Simulation summary

O vacancy next to 2 substitutional N on 2 neighboring O sites, near the interface of amorphous Al2O3 on amorphous InGa3Zn2O8, 0.3 Å into the a-InGa3Zn2O8 from interface 1 / hybrid DFT (HSE06) (remark: one site in one model) / net spin moment (charge state +1) 1 μB / largest Hirshfeld spin of one atom, on N (charge state +1) 0.78 μB
free-standing monolayer h-BN hosting Ge at one B site beside one missing N atom / hybrid DFT (HSE06) (remark: such sites, shapes and spins missed their lab check) / net spin moment (charge +2) 0.0 μB / distance from the Ge atom to its nearest neighbour, N (charge +2) 1.75 Å / Bader charge of the Ge atom (charge +2) 1.27 e / net spin moment (charge +1) 1 μB / distance from the Ge atom to its nearest neighbour, N (charge +1) 1.80 Å / Bader charge of the Ge atom (charge +1) 1.23 e
vacancy on an inner site of N in free-standing monolayer MoSi2N4 / hybrid DFT (HSE06) (remark: such sites, shapes and spins missed their lab check) / net spin moment (charge +1) 0.0 μB / net spin moment (charge 0) 1 μB / net spin moment (charge -1) 2 μB
N vacancy close to the interface between SiO2 and the underlying Si3N4, z = 4.6 Å into a-Si3N4 (z = 0 at interface 1), bonding neighbors: 3 Si / hybrid DFT (HSE06) (remark: one site in one model) / net spin moment (charge state -3) 0.00 μB / shortest distance across the vacancy, Si-Si (charge state -3) 2.17 Å
an O vacancy with 2 N in place of 2 O beside it near the interface of amorphous Al2O3 on amorphous InGaZn4O7, 0.2 Å into the amorphous Al2O3 from interface 1 / hybrid DFT (HSE06) (remark: one site in one model) / net spin moment (charge state +3) 1 μB / largest Hirshfeld spin of one atom, on N (charge state +3) 0.67 μB
one extra Rh atom in amorphous SiC:H containing 42% H, charge state q = -1, lowest-energy site per supercell, averaged over supercells / DFT (r2SCAN) (remark: the glass is a bond-switching model) / net spin moment 0 μB
Co substituting for Pd in freestanding pentagonal-structured monolayer PdSe2 / hybrid DFT (HSE06) (remark: such sites, shapes and spins missed their lab check) / net spin moment (charge -1) 2 μB / distance from the Co atom to its nearest neighbour, Se (charge -1) 2.43 Å / Bader charge of the Co atom (charge -1) 0.58 e
O vacancy in the interfacial region of orthorhombic Hf0.5Zr0.5O2(100) on amorphous SiO2, z = 2.1 Å into a-SiO2 (z = 0 at interface 2), bonding neighbors: 2 Si / hybrid DFT (HSE06) (remark: one site in one model) / net spin moment (charge state +1) 1 μB / shortest distance across the vacancy, Si-Si (charge state +1) 2.84 Å / largest Hirshfeld spin of one atom, on Si (charge state +1) 0.33 μB